formula & space group & case & measured & theory & remark & result \\
\hline
CuAg2SnSe4 & I-4 & - & - & HSE06 & - & density of electronic states g(E) within roughly 0.2 eV on either side of the Fermi level 0.476 states/eV per atom \\
HgRb2Se4Si & I-42m, #121 & - & - & HISS & without LO-TO splitting & top zone-centre optical mode 426 1/cm \\
cinnabar (mercury(II) sulfide) & P3_221, #154 & +2% (0001) biaxial strain & unstrained HgS (P3121): band gap = 2.1 eV (red form) & DD-r2SCANH & - & calculated lowest direct bandgap 2.569 eV \\
AuGaTi & F-43m, #216 & - & - & PBEsol & - & G_VRH 49.71 GPa; Hill Young's modulus EH 132.5 GPa; elastic tensor component C11 172.1 GPa; elastic tensor component C12 112.4 GPa; elastic tensor component C44 69.94 GPa \\
K2Sb2Th & P-3m1, #164 & - & - & PBEsol & without LO-TO splitting & top zone-centre optical mode 143 1/cm \\
As4CdIn4S & R3m, #160 & - & - & r2SCAN & - & softest optical mode frequency at q = 0 (negative if unstable) 30.31 1/cm; average κL at 300 K 13.94 W/(m·K); lattice contribution to the thermal conductivity normal to the c axis at 300 K 15.02 W/(m·K); average κL at 300 K (isotopically pure) 14.07 W/(m·K) \\
NY2 & P-3m1, #164 & - & - & SevenNet-l3i5 (machine-learned potential) & - & volume 21.0 Å^3/atom \\
ordered TaAs0.5P0.5 & Pmc2_1, #26 & - & - & PBEsol & - & calculated Eg 0.00 eV \\